First-principles data

According to rev-vdW-DF2, an ordered monolayer of the sulfonic acid C18H38O3S (R-SO3H → RSO3* + ½ H2, R = octadecyl) on Ag(111) (clean surface) (remark: not checked against measurements; a small difference, which magnifies errors) has a ΔE_rxn per additional molecule for a coverage change from 3.47 to 3.97 nm⁻² (exothermic if negative) of -1.8 eV and a ΔE_rxn per additional molecule for a coverage change from 3.97 to 4.63 nm⁻² (exothermic if negative) of -2.7 eV.
At the RPBE//rev-vdW-DF2 level, Ni(EtCp)2 adsorbed on Al/Ni-terminated NiAl(110) precovered with 21.9 Ni per nm² (1.64 nm² cell) (remark: the same calculation in rev-vdW-DF2 missed its lab check on clean surfaces; the program warned about an electronic state) shows an adsorption energy (negative values indicate binding) of -0.57 eV.
At the HSE06 ΔSCF on r2SCAN+rVV10 geometries level, a surface Si atom (bonded to 2 Si and Ge, and to O of the adsorbate; 3.4 Å below the adsorbate-free surface's top heavy atom) beside reacted N2O (split into N2 (with no bond to the surface) and O (on Si)) on Si0.5Ge0.5(100)-(2×1):Cl with one Cl per dimer atom (coverage 0.82 per nm²) (remark: one random arrangement of the alloy; other products may be lower) shows an EB(Si 2p3/2) (adsorbate-free surface E_vac = 0, calibrated to one experimental line) of 106.16 eV and a Si 2p3/2 core-level shift with respect to the substrate line of 0.72 eV.
According to LDA on r2SCAN+rVV10 geometries, an unsupported (101) nanosheet comprising 6 cationic layers of t-ZrO2 (P42/nmc) (indexed on a 3.6 × 3.6 × 5.2 Å cell, with 2 H2O taken up on each face, doped with 2 Gd for Zr and 1 O vacancy per 45 Å² cell, dopants in the middle layers) (remark: not checked against measurements; sensitive to the arrangement of H) has a size of the change in the vacuum-level discontinuity caused by doping of 0.33 eV.
At the r2SCAN+rVV10 level, the band of the antisymmetric deformation of CH3 bonded to Si (6 modes per cell) at the reacting site before the step O-SiMe3* + Al2Me6 → O-Al2Me5* + SiMe4 (earlier: SiMe3(NMe2) binds at O-H and loses NMe2 as HNMe2) on hydroxylated α-Al2O3(0001) (15.3 bridging OH/nm²) (1.4 nm² cell) (remark: such values missed their lab check in r2SCAN+rVV10) shows an intensity-weighted mean harmonic frequency of 1484 cm⁻¹ and a harmonic wavenumber ν̃ of the deuterated analogue (D instead of H) of 1071 cm⁻¹.
At the ωB97X-D3(BJ) level, the gas-phase abstraction Sn(CH3)4 + Cl → Sn(CH2)(CH3)3 + HCl shows a Sn Hirshfeld charge (first product) of 0.51 e, a new Cl–H bond length in the second product of 1.28 Å, a Mayer's bond order for the new chlorine-hydrogen bond in the second-listed product of 0.99 and a charge on the chlorine centre in the second product by Hirshfeld partitioning of -0.13 e.
At the r²SCAN level, an O atom (bonded to 4 In; 3.70 Å from the defect) at an O vacancy (charge 0; the missing O was bonded to 4 In; nearest metals In at 1.9 Å, In at 2.2 Å, In at 2.3 Å, In at 2.7 Å and In at 3.9 Å) in a-In–Ga–Zn–O with cation ratio In:Ga:Zn = 4:1:1 (remark: such values missed their lab check; a learned potential made the glass; the sign means little, as η is near 1) shows a ¹⁷O quadrupole coupling C_Q (eQV_zz/h) of 1.64 MHz and a quadrupolar asymmetry parameter ηQ of 0.94.
At the r2SCAN on HSE06 geometries level, a S–vacancy defect pair (S(N)–v(B)) in c-boron nitride (charge -1, spin 1/2, about C3v symmetry, nucleus: N with 4 B at 1.55 to 1.60 Å, 4.81 Å from the atom with the most spin, mean of 3 alike) (remark: in a test radical the isotropic part was over 25% off the all-electron value) shows an a_iso(¹⁴N) of 3.94 MHz and an axial part b of the ¹⁴N hyperfine interaction (A∥ = a_iso + 2b) of 0.87 MHz.
According to ωB97X-D3(BJ), the reaction of GeH4 with CH3CH(CH3)OH to form GeH3OCH(CH3)2 and H2 in the gas phase has an activation entropy at 298 K and 1 bar relative to the separated reactants on the singlet surface of -143.6 J/(mol K) and a ZPVE term in the enthalpy barrier for the singlet channel with respect to infinitely separated reactants of -6.2 kJ mol⁻¹.
At the r2SCAN+rVV10 on rev-vdW-DF2 geometries level, an ordered monolayer of the phosphonic acid C11H23O3P (R-PO(OH)2 → RPO3H* + ½ H2, R = undec-10-enyl) on W(110) (clean surface) (3.54 molecules per nm², 1 per cell) (remark: not checked against measurements) shows a grafting energy per molecule from the vapour onto the ungrafted surface (favourable when negative) of -3.71 eV and a substrate workfunction (WF) before SAM deposition of 5.02 eV.
At the HSE06 level, an O vacancy with added F near the interface of amorphous HfO2 on amorphous In3GaZn2O8 (2.0 Å into the amorphous HfO2 from interface 1) (remark: one site in one model; a lower structure may be missing; not checked against measurements) shows an Eb (positive if bound) vs. interstitial F 5.7 Å into amorphous HfO2, EF at the valence band maximum of amorphous In3GaZn2O8 of 0.23 eV.
According to r²SCAN, a free-standing (0001) nanofilm (thickness 3.11 nm) of Al3Pt2 (#164) (30 atomic layers, both faces Al-terminated and cut 0.97 Å above the next Pt layer) (remark: this method missed its lab check on elements' work functions) has a work function Φ of 4.32 eV.
At the RPBE on r2SCAN geometries level, a K atom occupying a Ni lattice site in nickel disilicide (#225) (rich limits set by the pure elements or spontaneous vacancies, ignoring other compounds) (remark: not checked against measurements) shows a heat of solution of bulk potassium at the Ni-rich limit of 7.81 eV and a heat of solution of bulk potassium at the Si-rich limit of 6.87 eV.
According to r2SCAN ΔSCF on r2SCAN+rVV10 geometries, a surface Zn atom (bonded to H and 3 O; 1.2 Å below the adsorbate-free surface's top heavy atom) beside reacted trisilylamine (split into H8NSi3 (on O and Zn) and H (on Zn)) on hydroxylated (0001) slab of wurtzite ZnO (bridging OH: 5.6 nm⁻²) (coverage 0.92 per nm²) (remark: its lab check passed, but had no case like this; the slab has an unscreened polarization field; the slab's own field lowers the top's lines by roughly 0.2 eV against the substrate's; its calibration, in a metal, may not carry over; other products may be lower) has an EB(Zn 2p3/2) (adsorbate-free surface E_vac = 0, calibrated to one experimental line) of 1024.07 eV.
At the LAK on r2SCAN geometries level, a Ga atom (bonded to 4 O at 1.84 to 1.93 Å) in amorphous In-Ga oxide (In:Ga = 1:2) (defect-free, quenched sample 8) (remark: such values missed their lab check; a learned potential made the glass) shows a nuclear quadrupole coupling constant C_Q of ⁷¹Ga of 21.4 MHz.
At the HSE06 + a hydrogenic model with r2SCAN's band mass level, a Ge atom occupying an Al lattice site in ordered Ga0.25Al0.75P (#215) (an ordered alloy) (remark: this method missed its lab check) shows a donor level (1+/0) above Ev of 2.16 eV and a donor level (1+/0) below Ec of 0.15 eV.